Computed values

formula; case; theory; remark; s-channel spin population in the atom's projector augmented-wave sphere [electrons]; p-projected spin density integrated over the atomic PAW sphere [electrons]
low-density a-InGaZnO4 (ρ = 5.53 g/cm³); "O atom (neighbours Zn at 2.05 Å (which has 4 O), In at 2.06 Å (5 O), In at 2.10 Å (4 O), Zn at 2.16 Å (5 O); 3.43 Å from the defect) at an O vacancy holding one H (charge 0; as H on metal; the missing O was bonded to 2 In and 1 Ga; nearest metals In at 1.9 Å, Ga at 2.0 Å, In at 2.2 Å, Zn at 3.9 Å and Zn at 3.9 Å)"; HSE06 on r2SCAN geometries; "a learned potential made the glass; this form is never the stable one in HSE06"; 0.005; 0.053